Computed values

We ran r2SCAN+rVV10 on I-42d AgAlSe2(101) on I-42d MgGeAs2(101), fit 2 and found that its interfacial work of separation is 0.87 J/m², its minimum film–substrate interatomic distance is 2.42 Å and its interface dipole energy is 0.76 eV.

When ErMg (100) (Pm-3m)/Si2CN4 (100) (Aea2) is calculated with r2SCAN+rVV10 (remark: this method failed a lab check: work of separation), the interfacial work of separation is 2.38 J/m².

We ran r2SCAN+rVV10 on Ag3Sn (100) (Pmmn)/CoSn (0001) (P6/mmm) and found that its interfacial work of separation is 2.27 J/m², its shortest distance across the interface is 2.53 Å and its work function of Ag3Sn minus that of CoSn is -0.15 eV.

When LaMg (100) (Pm-3m)/HfN (100) (Fm-3m) is calculated with r2SCAN+rVV10, the interfacial work of separation is 1.69 J/m², the shortest distance across the interface is 2.24 Å and the work function of LaMg minus that of HfN is 1.40 eV.

We ran r2SCAN+rVV10 on Pmn21 WTe2(001) on P-3m1 Mg3Sb2(10-11) (remark: this method failed a lab check: work of separation) and found that its interfacial work of separation is 0.37 J/m².

We ran r2SCAN+rVV10 on AlSb (110) (F-43m)/Sr2SnS4 (100) (Ama2) and found that its interfacial work of separation is 0.73 J/m², its shortest distance across the interface is 2.37 Å and its interface dipole potential is 1.37 eV.

When Bi2OS2 (001) (P4/nmm)/AlInN2 (100) (Pmc21) [wurtzite (11-20)] is calculated with r2SCAN+rVV10, the interfacial work of separation is 1.53 J/m², the shortest distance across the interface is 2.30 Å and the interface dipole potential is -0.22 eV.

When SnWO4 (010) (Pnna)/InGaO3 (0001) (P63/mmc) is calculated with r2SCAN+rVV10, the interfacial work of separation is 0.99 J/m² and the shortest distance across the interface is 1.84 Å.

We ran r2SCAN+rVV10 on AlF3 (0001) (R-3c)/PbO (100) (Pbcm) and found that its interfacial work of separation is 0.16 J/m², its shortest distance across the interface is 3.24 Å and its interface dipole potential is 0.12 eV.

We ran r2SCAN+rVV10 on NbRu (101) (P4/mmm)/Si2CN4 (100) (Aea2) (remark: this method failed a lab check: work of separation) and found that its interfacial work of separation is 2.41 J/m².

When P4/nmm LaSF(001) on F-43m AlAs(100) is calculated with r2SCAN+rVV10, the interfacial work of separation is 1.15 J/m², the shortest distance across the interface is 2.51 Å and the interface dipole potential is -0.96 eV.

When LaH2 (111) (Fm-3m)/Ta5Si3 (110) (I4/mcm) is calculated with r2SCAN+rVV10, the interfacial work of separation is 2.41 J/m², the shortest distance across the interface is 1.92 Å and the work function of LaH2 minus that of Ta5Si3 is -1.44 eV.